Simulation summary

Crystal, Space group, System, Functional, Remark, Result
Cu2TlSe2S, No. 36, (001) face, r2SCAN, -, surface energy 0.42 J/m²
Hf2Mn3Ge (hafnium manganese germanide), No. 194, (11-20) face, r2SCAN, -, work function 4.12 eV
intermetallic Hf2Pt3Cu, No. 99, -, r2SCAN, -, density 16.77 g/cm³; energy above competing phases 23 meV/atom; cohesive energy 6.64 eV/atom; states at Fermi level 0.29 per eV per atom
Zr2ZnN (zirconium zinc nitride), No. 194, -, r2SCAN, -, bulk modulus 137 GPa
P4O7Se, No. 2, -, a fit to the RPA's screening (on r²SCAN's bands), -, inverse range of the screening 1.30 Å⁻¹
2H-WTe2, P63/mmc, -, r²SCAN+rVV10, -, volume 25.7 Å³ per atom
Al4ZnAs4Se, No. 160, -, r2SCAN, -, net magnetic moment 0.00 μB per atom
NdNi2Bi2, P4/nmm, -, r2SCAN, 4f levels left out, computed band gap 0.00 eV
Rb2CuTaSe4 (rubidium copper tantalum selenide), No. 70, -, r²SCAN+rVV10, -, density 5.00 g/cm³; energy above competing phases -11 meV/atom; cohesive energy 4.22 eV/atom
Ag2F3, R-3c, -, r2SCAN, -, formation energy -1.22 eV per atom
Ag5V12O32, Cm, -, r2SCAN, the magnetic order is undecided, net magnetic moment 0.02 μB per atom
TiPtAl, P63/mmc, -, r2SCAN, -, largest atomic moment 0.40 μB; magnetisation 0.00 T; size of the spin polarisation at Fermi level 0.00 %; lead of parallel spins over the best other order -5 meV per magnetic atom
SrPd2Ge2 (strontium palladium germanide), No. 139, -, r²SCAN+DMFT at 600 K with a fixed double counting, -, "magnetic ions' share of the states at the poorer edge of the gap by DMFT, taken as 0 if there is no gap or a wide band sets it 0.00 %"
trinickel boride, No. 62, "(101) face, spin polarisation off", r2SCAN, -, work function 4.72 eV
Ca4Al2Si2O11, C2, -, r2SCAN, -, formation energy -3.29 eV per atom
LiNbO2, P63/mmc, -, "r²SCAN's harmonic phonons, and in part a learned potential's expansion of a structure that it relaxed and DFT didn't", -, "zero-point shift of the gap, with r2SCAN's phonons -261 meV; shift of the gap at 300 K from the static crystal's, with r2SCAN's phonons -335 meV; change of the gap with temperature near 300 K, with r2SCAN's phonons -0.482 meV/K"